Task: estimate the HSE06 result for the Sc_{Hf}-Al_{Hf} complex in ferroelectric orthorhombic HfO2 (charge -1, spin 1/2, about C1 symmetry, nucleus: Hf with 7 O at 2.03 to 2.29 Å, 2.29 Å from the atom with the most spin) (remark: this charge is never the stable one; the electron may be partly the host's own; the isotropic part lacks core polarization).
Answer: isotropic hyperfine coupling constant of ¹⁷⁷Hf -9.36 MHz and ¹⁷⁷Hf anisotropic hyperfine parameter b (A∥ = a + 2b) -0.24 MHz